Calculated properties

| compound | symmetry | case | method | remark | result |
|---|---|---|---|---|---|
| alpha-aluminum(III) oxide | R-3c | Ag_Al, charge -2, atom: O with 3 Al at 1.77 to 1.86 Å and 1 Ag at 2.08 Å, 2.1 Å from the defect | r2SCAN | - | ground-state partial charge on oxygen from Bader analysis -1.59 e; Bader charge difference Δq of O (defective minus pristine crystal) 0.08 e |
| melt-quenched amorphous InGaZnO4 (quench rate 270 K/ps) | - | O atom (bonded to 2 In and 1 Ga at 1.82 to 2.21 Å), non-defective cell, melt-quench realization 7 | r2SCAN with semicore states | such values missed their lab check; a learned potential made the glass | nuclear quadrupole coupling constant C_Q of ¹⁷O 3.86 MHz |
| copper | Fm-3m | substitutional Ge solute on the Cu site at a coherent (111) twin boundary | r2SCAN | this method missed its lab check | Δγ per 1% of sites (dilute random solution estimate) -4.7 mJ/m² |
| reaction IrCp(CO)2* + H* → Ir(CO)2* + CpH* on Si-terminated IrSi(011) (axes b < a < c) | - | - | r2SCAN+rVV10//rev-vdW-DF2 | this method puts whole depositions too far uphill | ΔE_rxn (species adsorbed separately) -1.39 eV |
| nonpolar o-phase (Pbcn) Hf0.5Zr0.5O2 (100) film with 4 layers of metal ions and vacuum on both sides | - | indices defined for lattice constants 4.9, 5.7, 5.2 Å, hafnium and zirconium occupying alternate planes, nothing adsorbed | HSE06 on r2SCAN+rVV10 geometries | not checked against measurements; the k-mesh can miss a band edge | ionisation energy I (mean of top and bottom faces) 8.31 eV; χ (mean of both faces) 2.81 eV; calculated energy gap (counting any surface states) 5.50 eV |
| amorphous In-Ga-Zn-O (In:Ga:Zn = 2:1:1) | - | Zn atom (bonded to 4 O; to 5 O without the defect; 4.00 Å from the defect) at an O vacancy (charge +2; the missing O was bonded to 2 In, 1 Ga and 1 Zn; nearest metals Zn at 2.2 Å, Ga at 2.4 Å, In at 2.4 Å, In at 2.6 Å and Zn at 3.5 Å) | r2SCAN | such values missed their lab check; a learned potential made the glass; the sign means little, as η is near 1 | C_Q(⁶⁷Zn) -26.2 MHz; EFG asymmetry parameter η 0.95 |
| AlSb | F-43m | In on Al's site, neutral | PBEsol (partly with r2SCAN force constants) + T-matrix and Boltzmann transport | the same calculation in r2SCAN missed its lab check | defect concentration for a 10% reduction in lattice thermal conductivity at 300 K 8e+18 per cm³; defect concentration for a 50% reduction in lattice thermal conductivity at 300 K 1.7e+20 per cm³ |
| alpha-quartz SiO2 | P3221 | C on Si's site next to interstitial Cu, charge +2, C1 symmetry, local vibrational mode: the 2nd highest of 2 | RPBE at r2SCAN's lattice | its lab check passed, but had no case like this | harm. freq. 1403 cm^-1 |
| gas-phase dissociative electron attachment e⁻ + InMe2(GeH3) → InMe2⁻ + GeH3 | - | - | ωB97M-V//ωB97X-D3(BJ) | not checked against measurements | thermochemical threshold E_th(0 K) 1.38 eV |
| the gas-phase reaction TiEt4 + H2O → TiEt3(OH) + C2H6 | - | - | PBE0-D3(BJ) | not checked against measurements | heat of reaction at 298 K (ΔH, negative if exothermic) -176.9 kJ mol⁻¹; molar reaction entropy Δ_rS_m at 298 K and 1 bar -3 J/(mol K) |
| hydroxylated monoclinic HfO2 (-111) facet with 2.3 terminal OH and 2.3 μ-OH groups per nm² | - | C atom (in C4H10O3P; bonded to 3 H and C) of reacted BuPO3H2 (split into C4H10O3P (on Hf) and H (on O)), surface coverage 0.76 nm⁻² | r2SCAN+rVV10 | other products may be lower | interatomic distance between bonded C and H atoms 1.09 angstrom; bonded C–C distance 1.52 angstrom; height above the topmost non-hydrogen atom of the adsorbate-free surface 3.4 angstrom |
| gallium(III) antimonide | - | Ru_i | DD-RSH-CAM | a lower state may be missing; this method missed its lab check | only stable charge state 0.00 e |
| bare W(110) surface | - | tetrakis(dimethylamido)hafnium adsorbed on a full inhibitor layer of benzenethiol (bound by PhSH → C6H5* + S* + ½ H2; 2.0 per nm²), 1.48 nm² periodic slab model | r2SCAN+rVV10 | not checked against measurements | energy of molecular adsorption, with negative values meaning bound -1.01 eV |
| cleavage of the Si–N bond of the silicon nitride cluster model Si(NH2)3-N(SiH3)2 by H3PO4 in aqueous solution | - | 3 additional explicit water molecules, 1 M etchant, associative mechanism | ωB97M-V/SMD//B3LYP-D4 | this method missed its lab check | relative Gibbs energy of the pre-reactive complex (25 °C, separated reactants as zero) 2.3 kJ mol⁻¹; G_rel of the 1st TS (forming Si–O bond, 25 °C, zero at separated reactants) 8.5 kJ mol⁻¹; Gibbs free energy of the first intermediate (adduct) relative to the separated reactants at 25 °C -20.5 kJ mol⁻¹; free energy of the second transition state (2 hydrogen transfers) with respect to the isolated reactants at 25 °C -1.5 kJ mol⁻¹; ΔG(IM2) relative to isolated reactants (adduct, T = 25 °C) -63.8 kJ mol⁻¹; Gibbs free energy of TS3 (2 H transfers) relative to the separated reactants at 25 °C -19.9 kJ mol⁻¹ |
| thin-film Al0.67Sc0.33N(0001) capacitor (wurtzite phase, NbO2-terminated SrNbO3(001) electrodes, short-circuited) | - | 8 cation planes thick, ordered alloy with zigzag chains of the rarer cation, cubic perovskite SrNbO3 strained to fit the film, abrupt single-domain model, polarity named as it started, planes counted from the interface that the polarization points away from | r2SCAN+rVV10 | not checked against measurements; the film didn't stay uniform, so its phase and any polarization are only the starting ones | average cation Bader charge in cation layer 7 2.22 e; average cation Bader charge in cation layer 8 2.17 e |
| HfO2 in the tetragonal P42/nmc structure with Y replacing 6.25% of the cations, charge-balanced by vacancies on 1.56% of the O sites | - | epitaxial constraint: polar phase (001), biaxial strain -1%, orientation of lowest energy for this phase, 1 SQS, Hf30Y2O63 | PBEsol | the same calculation in r2SCAN+rVV10 missed its lab check; functionals disagree widely | mean static dielectric constant at fixed strain 61.1; out-of-plane static permittivity at fixed strain, fourfold axis in plane 82.0; lowest principal low-frequency permittivity at constant strain, electronic plus ionic 20.6; ε_2^S (static, ε_1^S ≤ ε_2^S ≤ ε_3^S, principal values) 54.7; highest principal component of the static clamped-strain permittivity 108.0 |
| AlClF2* → AlF2* + Cl* on Al/Ir-terminated IrAl(110) | - | - | harmonic transition-state theory on RPBE//rev-vdW-DF2 | an earlier saddle may be higher | log10 of the forward rate constant in s⁻¹ at 200 °C 6.9; log10 of the forward rate constant in s⁻¹ at 300 °C 7.9; log10 of the forward rate constant in s⁻¹ at 400 °C 8.6; log10 of the reverse rate constant in s⁻¹ at 300 °C, per site at unit coverages 9.0; log10 of the reactive sticking coefficient at 300 °C 0.0 |
| CH3CCH* on Si-terminated TiSi2(021) (C49 phase, cell with a < c < b) | - | - | detailed balance with unit sticking on rev-vdW-DF2 | this method missed its lab check on binding energies | desorption rate constant at 200 °C, log10(k/s⁻¹) -5.2; desorption rate constant at 300 °C, log10(k/s⁻¹) -1.2; desorption rate constant at 400 °C, log10(k/s⁻¹) 1.6 |
| HfO2/SiO2 on Si(001) (model 2) | - | O atom (bonded to 2 Si at 1.63 to 1.67 Å with an angle of 130°; 3.3 Å from the defect's centre; 1.1 Å into the amorphous SiO2 from the Si/SiO2 interface at the channel's lower face) at a Si dangling bond (backed by three Si) (charge 0; spin moment 1 μB; 0.6 Å into the Si from the Si/SiO2 interface at the channel's lower face) in a stack | PBEsol ΔSCF on HSE06 geometries | atoms' shifts narrowly missed their lab check; one small model of the interface | initial-state part of the O 1s shift (relative to the mean line inside the amorphous SiO2 on the channel's upper face without the defect) -0.24 eV; final-state (screening) part of the O 1s shift (relative to the mean line inside the amorphous SiO2 on the channel's upper face without the defect) -0.77 eV |
| an isolated pair of neutral Mo and Sn atoms | - | lowest electronic state found, classical scattering by the repulsive part of the potential, Mo striking Sn at rest, by laboratory energy | scalar-relativistic r2SCAN | not checked against measurements | S_n(E = 181 eV) 480 eV Å²; S_n(E = 542 eV) 900 eV Å²; S_n(E = 1808 eV) 1670 eV Å²; S_n(E = 5425 eV) 2730 eV Å² |
| P21/c Hf0.5Zr0.5O2 with 12.5% of the cations replaced by Al, charge-balanced by O vacancies at 3.12% site concentration | - | epitaxial constraint: polar phase (001), biaxial strain +2%, orientation of lowest energy for this phase, 1 SQS, Hf14Zr14Al4O62 | r2SCAN+rVV10 | not checked against measurements | shortest cell edge in the pseudocubic setting 5.070 angstrom; middle pseudocubic lattice parameter 5.096 angstrom; longest pseudocubic lattice parameter 5.333 angstrom |
| free-standing (001) slab of polar orthorhombic (Pca21) HfO2 with 6 cation layers | - | polar axis along c, 1×2 supercell (52 Å²) with 2 OH⁻ adsorbed on the positive surface and 2 H⁺ on the negative surface, 2 Dy substituting for Hf and 1 oxygen vacancy, dopants in the outermost cation layer of the positive polar surface | r2SCAN on r2SCAN+rVV10 geometries | the same calculation in r2SCAN+rVV10 missed its lab check; includes a lasting rearrangement of the host; the doped film is only metastable with the dopants in the middle | segregation energy from the film's middle (negative if favorable) -0.153 eV per Dy |
| amorphous In-Ga-Zn-O (In:Ga:Zn = 4:1:1) | - | In atom (bonded to 4 O at 1.99 to 2.06 Å), non-defective cell, melt-quench realization 2 | r2SCAN with semicore states | such values missed their lab check, which had only other elements; a learned potential made the glass | indium-115 quadrupolar coupling C_Q -137 MHz |
| amorphous In-Ga-Zn-O (In:Ga:Zn = 1:1:2) | - | O atom (bonded to 1 In, 1 Ga and 2 Zn; 3.25 Å from the defect) at an O vacancy (charge +2; the missing O was bonded to 1 Ga and 2 Zn; nearest metals Zn at 2.4 Å, Zn at 2.5 Å, Ga at 3.0 Å, Zn at 3.6 Å and Zn at 3.6 Å) | HSE06 on r2SCAN geometries | such values missed their lab check; a learned potential made the glass | nuclear quadrupole coupling constant C_Q of ¹⁷O -3.26 MHz |
| β-Si3N4 | P63/m | interstitial Rh, net spin 1 μB at charge +2 and 2 μB at charge +1 | HISS | this method missed its lab check | (+2/+1) defect level above the top of the valence band 0.84 eV; (+2/+1) defect level below the bottom of the conduction band 5.79 eV |
| LaF3(0001) | - | reaction La* + F* + Al(CH3)3(g) → La(CH3)* + AlF(CH3)2(g) at a top La atom (originally bonded to 9 F), 1.33 nm² cell | r2SCAN+rVV10 | not checked against measurements | reaction energy for uptake of the ligand 0.87 eV |
| bare Pt(111) | - | MoOCl4 adsorbed, 1.07 nm² cell | transition-state theory on r2SCAN+rVV10 | its electronic state is in doubt | Arrhenius E_des for intact molecular desorption at 250 °C 2.47 eV; log10 of the prefactor of molecular desorption in s⁻¹ at 250 °C 17.1; log10 of the molecular desorption rate constant in s⁻¹ at 150 °C -12.3; log10 of the molecular desorption rate constant in s⁻¹ at 250 °C -6.7; log10 of the molecular desorption rate constant in s⁻¹ at 350 °C -2.9; log10 of the molecular desorption rate constant in s⁻¹ at 450 °C -0.1 |
| pair of neutral Nb and Pt atoms in vacuum | - | lowest state found, impact parameter b = 0, vs. E_cm | scalar-relativistic Hartree-Fock | not checked against measurements | apsis of the collision at 300 eV 0.959 angstrom; apsis of the collision at 1000 eV 0.725 angstrom; apsis of the collision at 3000 eV 0.530 angstrom |
| interstitial H in amorphous In-Ga-Zn oxide (In:Ga:Zn = 3:1:2) | - | mean over O sites bonded to 1 In + 1 Ga + 2 Zn | r2SCAN | a learned potential made the glass; not checked against measurements | ΔE relative to the O-site average, q = +1 0.17 eV |
| gaseous GaMe2(tBu) | - | name: (tert-butyl)dimethylgallium | ωB97X-D3(BJ) | - | Hirshfeld charge on Ga 0.50 e; Hirshfeld fragment charge per coordinated methyl group -0.17 e; Hirshfeld charge on the tert-butyl group -0.16 e |
| platinum triiodide | C2/c | - | rev-vdW-DF2 | - | atomic volume 33.6 Å³/atom |
| unimolecular decomposition of GeH2(SiH3)(g) to GeH(SiH3)(g) and H(g) | - | - | ωB97M-V//ωB97X-D3(BJ) | not checked against measurements | energy required to break the bond at T = 0 K 2.49 eV |